DFT results

| formula | system | theory | remark | result |
|---|---|---|---|---|
| single gas-phase pair of neutral La and Lu atoms | state: lowest found, energy reference: free atoms | scalar-relativistic MP2 | not checked against measurements | interatomic potential at 1.2 Å 121.7 eV; interatomic potential at 1.3 Å 79.74 eV; interatomic potential at 1.4 Å 52.32 eV; interatomic potential at 1.5 Å 34.19 eV; interatomic potential at 2 Å 2.613 eV; interatomic potential at 2.2 Å -0.163 eV |
| single gas-phase pair of neutral Ne and Ba atoms | state: lowest found, energy reference: free atoms | scalar-relativistic Hartree-Fock | not checked against measurements | interatomic potential at 0.6 Å 632.4 eV; interatomic potential at 0.7 Å 392.6 eV; interatomic potential at 0.8 Å 242.0 eV; interatomic potential at 0.9 Å 150.0 eV; interatomic potential at 1 Å 95.42 eV; interatomic potential at 1.1 Å 62.99 eV |
| single gas-phase pair of neutral S and Cu atoms | state: lowest found, energy reference: free atoms | scalar-relativistic ωB97M-V | not checked against measurements | interatomic potential at 0.5 Å 892.2 eV; interatomic potential at 0.6 Å 505.8 eV; interatomic potential at 0.7 Å 278.3 eV; interatomic potential at 0.8 Å 157.5 eV; interatomic potential at 0.9 Å 93.13 eV; interatomic potential at 1 Å 57.16 eV |
| an isolated pair of neutral K and Pd atoms | lowest electronic state found, relative to the separate atoms | scalar-relativistic ωB97M-V | not checked against measurements | interatomic potential at 2 Å 0.526 eV; interatomic potential at 2.2 Å -0.310 eV |
| single gas-phase pair of neutral Sb and Cs atoms | state: lowest found, energy reference: free atoms | scalar-relativistic MP2 | not checked against measurements | interatomic potential at 1 Å 331.9 eV; interatomic potential at 1.1 Å 220.5 eV; interatomic potential at 1.2 Å 150.5 eV; interatomic potential at 1.3 Å 104.8 eV; interatomic potential at 1.4 Å 73.76 eV; interatomic potential at 1.5 Å 52.04 eV |
| an isolated pair of neutral Al and I atoms | lowest electronic state found, relative to the separate atoms | scalar-relativistic CCSD(T) | not checked against measurements | interatomic potential at 0.25 Å 7380.5 eV; interatomic potential at 0.3 Å 4923.9 eV; interatomic potential at 0.35 Å 3419.8 eV; interatomic potential at 0.4 Å 2414.9 eV; interatomic potential at 0.45 Å 1749.7 eV; interatomic potential at 0.6 Å 773.9 eV |
| single gas-phase pair of neutral Sr and Bi atoms | state: lowest found, energy reference: free atoms | scalar-relativistic PBE0 | not checked against measurements | interatomic potential at 0.8 Å 736.9 eV; interatomic potential at 0.9 Å 459.2 eV; interatomic potential at 1 Å 295.6 eV |
| single gas-phase pair of neutral Ar and Cs atoms | state: lowest found, energy reference: free atoms | scalar-relativistic MP2 | not checked against measurements | interatomic potential at 0.4 Å 3165.3 eV; interatomic potential at 0.45 Å 2311.7 eV; interatomic potential at 0.5 Å 1739.3 eV; interatomic potential at 0.6 Å 1011.9 eV; interatomic potential at 0.7 Å 616.7 eV; interatomic potential at 0.8 Å 404.1 eV |
| an isolated pair of neutral Ti and Mn atoms | lowest electronic state found, relative to the separate atoms | scalar-relativistic MP2 | not checked against measurements; less sure, as one determinant describes the pair poorly; far from CCSD(T), as second order isn't enough | interatomic potential at 1.3 Å -1.810 eV; interatomic potential at 1.4 Å -6.017 eV; interatomic potential at 1.6 Å 2.672 eV; interatomic potential at 1.8 Å 1.965 eV |
| single gas-phase pair of neutral P and S atoms | state: lowest found, energy reference: free atoms | scalar-relativistic CCSD(T) | not checked against measurements | interatomic potential at 0.4 Å 1161.7 eV; interatomic potential at 0.45 Å 842.4 eV; interatomic potential at 0.5 Å 621.8 eV; interatomic potential at 0.6 Å 361.0 eV; interatomic potential at 0.7 Å 225.9 eV; interatomic potential at 0.8 Å 149.4 eV |
| single gas-phase pair of neutral Ar and Fe atoms | state: lowest found, energy reference: free atoms | scalar-relativistic LDA | not checked against measurements | interatomic potential at 0.2 Å 8900.9 eV; interatomic potential at 0.25 Å 5567.7 eV; interatomic potential at 0.3 Å 3634.0 eV; interatomic potential at 0.35 Å 2440.9 eV; interatomic potential at 0.4 Å 1691.7 eV; interatomic potential at 0.45 Å 1214.3 eV |
| single gas-phase pair of neutral Al and S atoms | state: lowest found, energy reference: free atoms | scalar-relativistic r²SCAN | not checked against measurements | interatomic potential at 0.4 Å 1019.1 eV; interatomic potential at 0.45 Å 770.5 eV; interatomic potential at 0.5 Å 567.9 eV; interatomic potential at 0.6 Å 320.6 eV; interatomic potential at 0.7 Å 193.1 eV; interatomic potential at 0.8 Å 123.1 eV |
| an isolated pair of neutral Co and Lu atoms | lowest electronic state found, relative to the separate atoms | scalar-relativistic r²SCAN | not checked against measurements; r2SCAN's free Co atom has a configuration that isn't the lowest in CCSD(T) | interatomic potential at 1 Å 119.6 eV; interatomic potential at 1.1 Å 69.58 eV; interatomic potential at 1.2 Å 39.80 eV; interatomic potential at 1.3 Å 21.84 eV; interatomic potential at 1.4 Å 11.12 eV; interatomic potential at 1.5 Å 4.850 eV |
| an isolated pair of neutral Ge and Br atoms | lowest electronic state found, relative to the separate atoms | scalar-relativistic Hartree-Fock | not checked against measurements | interatomic potential at 0.25 Å 11331.2 eV; interatomic potential at 0.3 Å 7346.6 eV; interatomic potential at 0.35 Å 4888.2 eV; interatomic potential at 0.4 Å 3418.8 eV; interatomic potential at 0.45 Å 2450.1 eV; interatomic potential at 0.5 Å 1782.4 eV |
| single gas-phase pair of neutral Sr and In atoms | state: lowest found, energy reference: free atoms | scalar-relativistic r²SCAN | not checked against measurements | interatomic potential at 0.3 Å 10982.3 eV; interatomic potential at 0.35 Å 7518.6 eV; interatomic potential at 0.4 Å 5258.1 eV; interatomic potential at 0.45 Å 3714.3 eV; interatomic potential at 0.5 Å 2711.3 eV; interatomic potential at 0.6 Å 1559.2 eV |
| an isolated pair of neutral As and Sr atoms | lowest electronic state found, relative to the separate atoms | scalar-relativistic LDA | not checked against measurements | interatomic potential at 0.7 Å 616.0 eV; interatomic potential at 0.8 Å 371.4 eV; interatomic potential at 0.9 Å 236.9 eV; interatomic potential at 1 Å 156.0 eV; interatomic potential at 1.1 Å 104.0 eV; interatomic potential at 1.2 Å 69.06 eV |
| single gas-phase pair of neutral Cl and Au atoms | state: lowest found, energy reference: free atoms | scalar-relativistic CCSD(T) | not checked against measurements; less sure, as one determinant describes the pair poorly | interatomic potential at 0.7 Å 625.3 eV |
| single gas-phase pair of neutral Se and Sr atoms | state: lowest found, energy reference: free atoms | scalar-relativistic PBE0 | not checked against measurements | interatomic potential at 2.2 Å -2.089 eV; interatomic potential at 2.4 Å -3.100 eV |
| an isolated pair of neutral K and Te atoms | lowest electronic state found, relative to the separate atoms | scalar-relativistic PBE0 | not checked against measurements | interatomic potential at 0.25 Å 10195.0 eV; interatomic potential at 0.3 Å 6711.4 eV; interatomic potential at 0.35 Å 4528.2 eV; interatomic potential at 0.4 Å 3183.5 eV; interatomic potential at 0.45 Å 2317.6 eV; interatomic potential at 0.5 Å 1739.9 eV |
| an isolated pair of neutral Sr and Cd atoms | lowest electronic state found, relative to the separate atoms | scalar-relativistic PBE0 | not checked against measurements | interatomic potential at 1.3 Å 62.98 eV; interatomic potential at 1.4 Å 43.64 eV; interatomic potential at 1.5 Å 30.72 eV; interatomic potential at 1.6 Å 21.99 eV; interatomic potential at 1.8 Å 11.91 eV; interatomic potential at 2 Å 6.792 eV |
| single gas-phase pair of neutral H and Hg atoms | state: lowest found, energy reference: free atoms | scalar-relativistic ωB97M-V | not checked against measurements | interatomic potential at 1.3 Å 1.220 eV; interatomic potential at 1.4 Å 0.299 eV; interatomic potential at 1.5 Å -0.215 eV; interatomic potential at 1.6 Å -0.467 eV |
| single gas-phase pair of neutral Ni and In atoms | state: lowest found, energy reference: free atoms | scalar-relativistic Hartree-Fock | not checked against measurements | interatomic potential at 2.2 Å 1.508 eV |
| an isolated pair of neutral Si and Fe atoms | lowest electronic state found, relative to the separate atoms | scalar-relativistic ωB97M-V | not checked against measurements | interatomic potential at 0.5 Å 737.7 eV; interatomic potential at 0.6 Å 428.1 eV; interatomic potential at 0.7 Å 260.9 eV; interatomic potential at 0.8 Å 156.3 eV; interatomic potential at 0.9 Å 92.74 eV; interatomic potential at 1 Å 55.76 eV |
| single gas-phase pair of neutral Ne and P atoms | state: lowest found, energy reference: free atoms | scalar-relativistic Hartree-Fock | not checked against measurements | interatomic potential at 1.4 Å 7.674 eV; interatomic potential at 1.5 Å 6.004 eV; interatomic potential at 1.6 Å 4.898 eV; interatomic potential at 1.8 Å 3.337 eV; interatomic potential at 2 Å 1.925 eV; interatomic potential at 2.2 Å 1.078 eV |
| an isolated pair of neutral Ar and Pd atoms | lowest electronic state found, relative to the separate atoms | scalar-relativistic MP2 | not checked against measurements | interatomic potential at 0.7 Å 519.2 eV; interatomic potential at 0.8 Å 305.8 eV; interatomic potential at 0.9 Å 183.3 eV; interatomic potential at 1 Å 113.2 eV; interatomic potential at 1.1 Å 71.91 eV; interatomic potential at 1.2 Å 46.49 eV |
| single gas-phase pair of neutral Al and Mn atoms | state: lowest found, energy reference: free atoms | scalar-relativistic PBE0 | not checked against measurements | interatomic potential at 1 Å 61.33 eV; interatomic potential at 1.1 Å 39.07 eV; interatomic potential at 1.2 Å 25.31 eV; interatomic potential at 1.3 Å 16.52 eV; interatomic potential at 1.4 Å 10.94 eV; interatomic potential at 1.5 Å 7.254 eV |
| single gas-phase pair of neutral Co and Pd atoms | state: lowest found, energy reference: free atoms | scalar-relativistic ωB97M-V | not checked against measurements | interatomic potential at 0.3 Å 7942.0 eV; interatomic potential at 0.35 Å 5335.6 eV; interatomic potential at 0.4 Å 3702.5 eV; interatomic potential at 0.45 Å 2652.3 eV; interatomic potential at 0.5 Å 1950.6 eV; interatomic potential at 0.6 Å 1030.1 eV |
| single gas-phase pair of neutral Kr and Sn atoms | state: lowest found, energy reference: free atoms | scalar-relativistic r²SCAN | not checked against measurements | interatomic potential at 1.3 Å 67.66 eV; interatomic potential at 1.4 Å 46.98 eV; interatomic potential at 1.5 Å 32.68 eV; interatomic potential at 1.6 Å 22.72 eV; interatomic potential at 1.8 Å 10.94 eV; interatomic potential at 2 Å 5.201 eV |
| single gas-phase pair of neutral Zn and Cs atoms | state: lowest found, energy reference: free atoms | scalar-relativistic ωB97M-V | not checked against measurements | interatomic potential at 2.2 Å 3.420 eV; interatomic potential at 2.4 Å 2.099 eV; interatomic potential at 2.6 Å 1.321 eV; interatomic potential at 2.8 Å 0.879 eV; interatomic potential at 3 Å 0.497 eV; interatomic potential at 3.25 Å 0.213 eV |
| single gas-phase pair of neutral F and Sc atoms | state: lowest found, energy reference: free atoms | scalar-relativistic CCSD(T) | not checked against measurements | interatomic potential at 1.5 Å -4.228 eV |
| single gas-phase pair of neutral Se and Pd atoms | state: lowest found, energy reference: free atoms | scalar-relativistic PBE0 | not checked against measurements | interatomic potential at 1.4 Å 23.80 eV; interatomic potential at 1.5 Å 13.63 eV; interatomic potential at 1.6 Å 7.150 eV; interatomic potential at 1.8 Å 0.481 eV; interatomic potential at 2 Å -1.917 eV |
| single gas-phase pair of neutral Ba and Hf atoms | state: lowest found, energy reference: free atoms | scalar-relativistic Hartree-Fock | not checked against measurements | interatomic potential at 0.9 Å 493.3 eV; interatomic potential at 1 Å 320.0 eV |